Hf2Nb5 [R-3m] by SG4 → density of states N(E) averaged over approximately E_F ± 0.2 eV 1.502 states/eV per atom
Rb2AuCl [Fm-3m] by r²SCAN → hole eff. mass (directional harmonic avg.) 1.302 mₑ
Sr2TlInBrCl5 [P1] by r²SCAN (remark: doubtful: two programs disagree under PBEsol) → hole eff. mass (directional harmonic avg.) 3.583 mₑ
LaPtNiSi [R3m] by PET-OMat-S (machine-learned potential) → c44 14.01 GPa, ν (Hill average) 0.384, longitudinal wave speed c_L in a polycrystal 3.934 km s⁻¹, polycrystalline transverse sound velocity 1.710 km s⁻¹, elastic Debye temperature θ_D 215.1 K
ZrIrLiAl [F-43m] by mBEEF → enthalpy of formation -0.82 eV atom⁻¹
NbW [Cmmm], pressure: 2.5 GPa by r²SCAN → mean atomic volume 16.6 A^3/atom
BaSrPdO2Se [I4/mmm] by GGA-PBEsol → mean atomic volume 19.5 A^3/atom
SrRuP [P4/nmm] by GAM → mean atomic volume 23.9 A^3/atom
Zn2TeSe [Cm] by r²SCAN → lowest optical phonon frequency at Γ (imaginary shown as negative) 39.10 1/cm
Cd4Hg2STe5 [P3m1], biaxially strained by +1% in the (0001) plane by r²SCAN → (0001) out-of-plane strain -0.903 %
SnGeO3 [R3] by DSH → calculated energy gap 4.22 eV
LaPdPt4 [Cmmm] by rev-vdW-DF2 → density of states N(E) averaged over approximately E_F ± 0.2 eV 0.766 states/eV per atom